Calculated properties

Li₃Si in No. 225 by PBE → total magnetic moment per atom 0.00 μ_B/atom
B₂SeS₂ in No. 8 by r2SCAN+rVV10 → total magnetic moment per atom 0.00 μ_B/atom
CeThC in No. 129 by r²SCAN → total magnetic moment per atom 0.00 μ_B/atom
AgSbI₄ in No. 74 by r2SCAN+rVV10 → total magnetic moment per atom 0.00 μ_B/atom
K2MnAuF8 in C2/m by r2SCAN+U+rVV10 (remark: the magnetic order is undecided) → total magnetic moment per atom 0.33 μ_B/atom
CeNH in No. 129 by r²SCAN → total magnetic moment per atom 0.00 μ_B/atom
LaPtCu in P-62m by r²SCAN → total magnetic moment per atom 0.00 μ_B/atom
BaNiF₆ in No. 166 by r2SCAN+U → total magnetic moment per atom 0.00 μ_B/atom